Formula & System & Method & Remark & Molecular adsorption energy (negative if bound) [eV] \\
\hline
bare cubic TaN(100), distorted & MoCl5 adsorbed, 1.54 nm² cell & optB88-vdW//r2SCAN+rVV10 & not checked against measurements; a structure isn't fully relaxed; includes a rearrangement of the surface; its electronic state is in doubt; the ideal slab's distortion is peculiar to this cell & -7.48 \\